| Formula | Space group | Case | Functional | Typical Zr–Zr nearest-neighbor distance [angstrom] | Typical dNN(Zr→Al) [angstrom] | Typical dNN(Zr→Ru) [angstrom] | Typical Al–Al nearest-neighbor distance [angstrom] | Typical dNN(Al→Ru) [angstrom] | Typical Ru–Ru nearest-neighbor distance [angstrom] |
|---|---|---|---|---|---|---|---|---|---|
| ruthenium monoaluminide | Pm-3m | random substitution of aluminum by zirconium, 11.8 per 100 lattice sites, or 24% of the Al sites | PBEsol | 3.16 | 2.99 | 2.64 | 2.99 | 2.58 | 2.93 |